Compound & System & Method & Remark & Infrared intensity (per cell, field normal to the surface) [km/mol] \\
\hline
α-cristobalite SiO2(101) surface with 4.9 single silanol groups per nm² & band of the symmetric C-H stretch of CH2 bonded to C and Mo (one mode per cell) at the reacting site after the step O-MoCl4* + BEt3 → O-MoEtCl3* + BEt2Cl (earlier: MoCl5 binds at O-H and loses Cl as HCl), computational cell 1.6 nm² in area & PBEsol & not checked against measurements; the product may have lower forms & 2.7 \\